formula; space group; system; method; remark; result
the gas-phase protolysis Ir(MeCp)(chd) + HBr → Ir(chd)Br + MeCpH; -; MeCpH: 1-methylcyclopentadiene, chd: 1,3-cyclohexadiene; PW6B95-D3(BJ)//ωB97X-D3(BJ); the same calculation in ωB97M-V missed its lab check on activation energies; H(TS) − H(separated reactants) at 298 K on the singlet (S = 0) surface 86.2 kJ mol⁻¹
cubic Al2 Pt1; Fm-3m; fluorite structure, uniaxial tension along [210], all other stress components relaxed; r2SCAN; -; "length of the most stretched Al–Al bond at 0% tensile strain 2.949 Å; length of the most stretched Al–Al bond at 1% tensile strain 2.975 Å; length of the most stretched Al–Al bond at 2.5% tensile strain 3.015 Å; length of the most stretched Al–Al bond at 5% tensile strain 3.087 Å; length of the most stretched Al–Al bond at 7.5% tensile strain 3.165 Å"
rutile MgF2; P42/mnm; interstitial W; r2SCAN with HSE06 band edges; "a lower state may be missing; a further charge may be stable; the carriers may be the host's own; a charge may not be stable"; highest stable charge state 5 e
transition state for H penetration into the Si-terminated ZrSi₂(021) surface; -; axes c < a < b, 1.6 H atoms/nm², between its most stable site up to 2.58 Å deep and that 2.58 to 5.16 Å deep; rev-vdW-DF2; -; "vertical offset of H above the highest atoms of the clean substrate -3.29 Å; distance from the hydrogen atom to its nearest silicon neighbor 1.65 Å; distance from the hydrogen atom to its nearest zirconium neighbor 1.95 Å; Bader charge on H -0.59 e"
In-Zn-O in the amorphous phase (In:Zn at. ratio 1:5); -; "O atom (bonded to 2 In and 3 Zn; 3.96 Å from the defect) at an O vacancy (charge +2; the missing O was bonded to 2 In and 2 Zn; nearest metals In at 2.4 Å, In at 2.5 Å, Zn at 2.6 Å, Zn at 2.6 Å and Zn at 3.4 Å)"; HSE06 on r2SCAN geometries; "such values missed their lab check; a learned potential made the glass"; ¹⁷O NMR quadrupolar coupling parameter C_Q -1.10 MHz
3-atom antimony cluster adsorbed on the α-cristobalite SiO₂(101) surface bearing 2.4 trimethylsiloxy and 2.4 OH groups per nm²; -; unreacted with the surface; PBEsol; "the same calculation in r2SCAN+rVV10 missed its lab check; may include a change of the surface itself; an atom lies within the surface; the flat form isn't level"; E(heaped or upright) − E(flat-lying) 0.02 eV
[Ru(C₂H₆NO)(C₂H₇NO)(H₂O)₂]²⁺(aq); -; "octahedral, doublet, ligand bound by 1 alcohol O, 1 alcohol OH and 2 amine N, protonated at coordinated alcohol O; ligand, in any protonation state: ethanolamine"; B3LYP-D4/C-PCM with no outer waters; -; "distance from the most positive H to its bonded O atom 0.971 Å; vibrational ZPE 642.7 kJ mol⁻¹; coordination number of ruthenium 6"
α-Al₂O₃; -; (Oᵢ–Y_Al) defect complex, charge-state-specific ground-state geometry; DD-r2SCAN; not checked against measurements; "relaxation volume in charge state 0 22.6 Å³; dE_f/dε for biaxial strain in the (001) plane, tension positive, q = 0 -736 meV/%; strain derivative of the defect formation energy for uniaxial stress along [100] (tensile strain positive), charge state 0, minimum over defect orientations -393 meV/%; highest slope of formation energy vs. tensile strain among defect orientations, uniaxial stress along [100], charge 0 -161 meV/%"
amorphous In-Ga-Zn-O (In:Ga:Zn = 1:3:6); -; "Ga atom (neighbours O at 1.82, 1.84, 1.85 and 1.88 Å; nearest metal Zn at 2.84 Å; 3.35 Å from the defect) at an O vacancy (charge +2; the missing O was bonded to 1 Ga and 3 Zn; nearest metals Zn at 2.2 Å, Ga at 2.3 Å, Zn at 2.5 Å, Zn at 2.6 Å and Ga at 3.1 Å)"; r2SCAN ΔSCF; "not checked against measurements; a learned potential made the glass; includes a lasting rearrangement of the glass; without the cell's charged background, about 0.2 eV higher per unit of positive charge"; Ga 2p core-level shift (CLS) from the mean Ga binding energy in the pristine film -0.11 eV
HfO2 on Si(001); -; "Si atom (bonded to 1 H at 1.51 Å, 1 O at 1.67 Å and 2 Si at 2.34 to 2.37 Å; bonded to the added H; 0.5 Å into the Si from the interface) at an O vacancy with added 2 H (charge 0; at the interface) in a stack"; PBEsol ΔSCF on HSE06 geometries; "atoms' shifts narrowly missed their lab check; one small model of the interface; the frozen core made Si's shifts 12% too large in test molecules"; "Si 2p core-level shift relative to the mean binding energy inside defect-free Si 1.06 eV; Si 2p initial-state shift with respect to the average binding energy in the interior of the silicon without the defect 0.67 eV; ΔBE(Si 2p), final-state term, w.r.t. mean line inside defect-free Si 0.39 eV"
F occupying the oxygen site in amorphous 10:1:1 In-Ga-Zn oxide; -; O site originally coordinated by Zn (2.03 Å) and three In (2.13, 2.16, 2.37 Å), E_F at the CBM, referenced to ½F₂ and ½O₂; HSE06; "a learned potential made the glass; not checked against measurements; one site in one model; includes a lasting rearrangement of the glass"; formation energy in charge state +1 -1.48 eV
cassiterite (SnO₂); -; (Zn_Sn–N_O) defect complex, charge +2, spin 1/2, about C1 symmetry, nucleus: Sn with 6 O at 2.02 to 2.14 Å, 3.18 Å from the atom with the most spin; r2SCAN on HSE06 geometries; the isotropic part lacks core polarization; "¹¹⁹Sn isotropic hyperfine parameter 58.8 MHz; anisotropic ¹¹⁹Sn hyperfine coupling constant b (A∥ = a + 2b) 1.82 MHz"
amorphous In-Ga-Zn-O (In:Ga:Zn = 1:1:2); -; "O atom (bonded to 1 Ga and 3 Zn; 3.41 Å from the defect) at an O vacancy holding one H (charge -1; as H on metal; the missing O was bonded to 2 Ga and 1 Zn; nearest metals Ga at 1.5 Å, Ga at 1.7 Å, Zn at 2.1 Å, Zn at 3.2 Å and Zn at 3.4 Å)"; r2SCAN; "not checked against measurements; a learned potential made the glass; metals trap two of the electrons, and in HSE06 such forms are almost never as stable as charge +1; without the cell's charged background, about 0.2 eV higher per unit of positive charge; with the core hole its sign may differ"; "O 1s BE shift (initial state only) vs. mean O BE of the defect-free film 0.01 eV; initial-state oxygen 1s core-electron binding energy minus that of the same atom without the defect -0.28 eV"
NiSi2; Fm-3m; Bi migration by the vacancy mechanism, on Si's site, paired with a vacancy of Si; RPBE on r2SCAN geometries; "not checked against measurements; an upper bound; activation energies built on it missed their lab check"; "activation energy for migration in three dimensions 1.44 eV; highest saddle-point energy for solute jumps, relative to the most stable solute–vacancy pair 0.47 eV"
amorphous Si₃N₄ with one added Y atom; -; q = +3, midgap Fermi level, mean over the most stable site in each supercell; r2SCAN; "not checked against measurements; a learned potential made the glass; the guest binds to a flaw of the glass in some cells; the glass settled further in some cells"; heat of solution relative to bulk Y -0.22 eV
BN; F-43m; Si on B's site next to interstitial H, charge 0, C3v symmetry, local vibrational mode: the highest of 2, mainly a stretch of Si-H; r2SCAN; -; "kinetic energy distribution (KED) fraction for the H atom in the defect 0.97; angle of the mode eigenvector to a ⟨111⟩ axis at the defect's hydrogen atom 0 degrees"
In_Hf near the a-HfO₂/a-InGa₃Zn₂O₈ interface; -; d = 0.4 Å from interface 1 (a-HfO₂ side), 6-coordinated by O, E_F = E_V of a-InGa₃Zn₂O₈, reservoirs tetragonal In and hcp Hf; HISS; "one site in one model; not converged with the cell's size; a hybrid's energy for a metal is a doubtful reference; not checked against measurements"; defect formation energy in charge state +1 5.24 eV
hexagonal GaN; -; (Liᵢ–Fe_Ga) defect complex, net charge 0, S = 2 spin state, roughly Cs-symmetric; DD-PBE0 on HSE06 geometries; -; "combined contribution of all iron atoms to the net spin magnetisation 3.58 electrons; combined contribution of all gallium atoms to the net spin magnetisation 0.08 electrons; combined contribution of all lithium atoms to the net spin magnetisation 0.00 electrons; combined contribution of all nitrogen atoms to the net spin magnetisation 0.34 electrons"
amorphous Ga-Zn oxide (Ga:Zn = 5:1); -; "O atom (bonded to 3 Ga; 3.59 Å from the defect) at an O vacancy holding two H (charge +2; as one H on metal and a hydroxyl; the missing O was bonded to 3 Ga; nearest metals Ga at 1.9 Å, Ga at 2.0 Å, Ga at 2.1 Å, Zn at 3.0 Å and Ga at 3.1 Å)"; HSE06 on r2SCAN geometries; "such values missed their lab check; a learned potential made the glass"; ¹⁷O NMR quadrupolar coupling parameter C_Q 5.73 MHz
amorphous In-Ga-Zn-O (In:Ga:Zn = 2:3:1); -; "O atom (bonded to 1 In and 2 Ga; 3.65 Å from the defect) at an O vacancy holding two H (charge +2; as one H on metal and a hydroxyl; the missing O was bonded to 1 In and 2 Ga; nearest metals Ga at 1.8 Å, In at 2.2 Å, Ga at 2.5 Å, Ga at 3.4 Å and Ga at 3.8 Å)"; HSE06 on r2SCAN geometries; "such values missed their lab check; a learned potential made the glass"; ¹⁷O NMR quadrupolar coupling parameter C_Q 4.21 MHz
amorphous GeO₂ with one added Co atom; -; cell average, taking the minimum-energy configuration from each cell; PBEsol on r2SCAN geometries; "not checked against measurements; a learned potential made the glass"; "transition level ε(2+/+) measured from the VBM 1.80 eV; transition level ε(+/0) measured from the VBM 1.99 eV"
monoclinic ZrO₂; -; (Sc_Zr–Nb_Zr) defect complex, charge -1, spin 1/2, about C1 symmetry, nucleus: Zr with 7 O at 2.04 to 2.29 Å, 3.41 Å from the atom with the most spin; PBEsol on HSE06 geometries; -; net spin within the atom's Voronoi cell 0.017 electrons
H_i defect in amorphous In-Ga-Mg oxide, cation ratio In:Ga:Mg = 1:1:1; -; number of atoms: 154, sample index: 5; DD-PBE0; "a learned potential made the glass; the activation energy is too high, to judge by measurements on In-Ga-Zn oxides"; long-range migration enthalpy E_m from the ground-state site, q = +1 1.99 eV
thermal ALD of ScSi on Sc/Si-terminated ScSi(010) (axes c < a < b) from Sc(MeCp)3, then SiH3N(CH3)2; -; doses: 10 Pa for 2 s then 100 Pa for 10 s, with 5 s purges; a mean-field microkinetic model on optB88-vdW//rev-vdW-DF2 (worse than guessing on published processes); "this model missed its lab check; the model has no silicide that is richer in Si; growth from the precursor alone may be false; the precursor already loosens a ligand as it lands; the model has no sink for the precursor's carbon, so any that stays limits growth; no growth of ScSi, with solid SiC favoured; that may be false, as this functional puts deposition too far uphill"; net Sc loading per cycle at T = 400 °C 0.00 atoms/nm²
the product complex of the gas-phase ligand exchange Hf(N(CH3)2)4 + SiH(CH3)3 → HfH(N(CH3)2)3 + Si(CH3)3(N(CH3)2); -; singlet; ωB97M-V//ωB97X-D3(BJ); not checked against measurements; 298 K enthalpy referenced to the isolated reactants -12.9 kJ mol⁻¹
binding of C₇H₄O₃²⁻ to [Ce(H₂O)₈]³⁺ in water to give [Ce(C₇H₄O₃)(H₂O)₆]⁺ and 2 H₂O; -; ligand, in any protonation state: salicylate; PBE0-D3(BJ)/SMD//B3LYP-D4 with 12 explicit outer waters; "the same calculation in ωB97M-V/SMD missed its lab check; the method's mean absolute error on like measurements is 3.3 log units"; base-10 logarithm of the binding constant K at 25 °C 11.6
(Sc_Al, V_N) defect pair at the 180° domain wall parallel to (21-30) in hexagonal wurtzite AlN; -; IDB* wall with one kink per 2.5 unit cells, moving by kink propagation, q = +1, defect sites (0.333, 0.667, 0) and (-0.333, 0.333, 0) in the non-polar parent cell, wall area per defect 123 Å²; r2SCAN+rVV10; "not checked against measurements; uncorrected for its images' field, which can attract the wall"; "energy of attraction between the defect and the domain wall (negative if they repel) 0.360 eV; abs(ΔE) between the two domains 0.000 eV"
amorphous In-Ga-Zn-O (In:Ga:Zn = 1:4:1); -; O atom (bonded to 2 In, 1 Ga and 1 Zn at 1.96 to 2.23 Å), pristine, quenched model 8; HSE06 on r2SCAN geometries; "such values missed their lab check; a learned potential made the glass"; ¹⁷O NMR quadrupolar coupling parameter C_Q 2.24 MHz
reaction in which ClO⁻ in water oxidizes the silicon–silicon bond of the Si model cluster SiH(SiH₃)F-SiH₃; -; 1 M etchant, +3 explicit H2O, multi-step oxidation; ωB97M-V/SMD//B3LYP-D4; "this method missed its lab check; no saddle was found, so a constrained structure stands in for it"; Gibbs free energy of the first transition state (Si-O bond formation) relative to the separated reactants at 25 °C 34.5 kJ mol⁻¹
aqueous conversion of [RuO(C3H2O4)(H2O)3] (octahedral, triplet, ligand bound by 2 carboxyl O) to [Ru(C3H2O4)(OH)2(H2O)2] (octahedral, singlet, ligand bound by 2 carboxyl O); -; "balanced by liquid water; ligand, in any protonation state: malonate"; r2SCAN-D4/SMD//B3LYP-D4 with no outer waters; not checked against measurements; ΔG°(25 °C) 23.8 kJ mol⁻¹
clean (111) surface of Pt; -; "reaction NMe2* + H* → HNMe2 (ligand's removal by adsorbed hydrogen; following HNMe2 → NMe2* + H*), 1.07 nm² simulation cell"; transition-state theory on rev-vdW-DF2//r2SCAN+rVV10; "not checked against measurements; its electronic state is in doubt; the products lie above the transition state"; "log10 k (k in s⁻¹) at 100 °C 6.9; log10 k (k in s⁻¹) at 200 °C 8.3; log10 k (k in s⁻¹) at 300 °C 9.3; log10 k (k in s⁻¹) at 400 °C 10.0"
polar Pca2₁ HfO₂ with cation-site fractions of 3.12% Sr and 3.12% W; -; fully relaxed at zero stress, one Hf₃₀SrWO₆₄ special quasirandom structure, uniform switching path that exchanges the polar and spacer layers; r2SCAN; not checked against measurements; "energy of the polarization-reversed state with respect to the starting state, for a fixed dopant arrangement 1.4 meV per formula unit; P_s = ΔP/2 along the c axis 50.6 μC/cm2"